DFT results

compound	space group	case	functional	remark	result
RhGaCl6	#212	-	the study of doping limits (r2SCAN, against HSE06's band edges)	-	n-type Fermi-level limit below EC -0.14 eV
BiPdAcSb	#129	species: O2	r²SCAN	-	energy release (−ΔE) on reactive uptake of O2 9.05 eV per molecule; relative mass taken up as O2 in the first step 1.2 %
Sn2Au7Ba2Cs2 (0001)	#166	-	GGA-PBE	-	WF 1.9 eV
LaHoAl4	F-43m	interstitial H	r²SCAN	4f moments left out	H binding energy (one added atom) -0.11 eV; partial atomic volume of a single added H atom 3.7 Å^3; change in total magnetic moment of the cell on adding one H atom 0.00 Bohr magnetons